Calculations on AsB in F-43m, No. 216 (sheared along [100] on (001), cell otherwise free to relax) with GGA-PBEsol (remark: the same calculation in r2SCAN missed its lab check) yield an ideal shear strength τ_max (first peak of true stress vs. strain) of 33.6 GPa.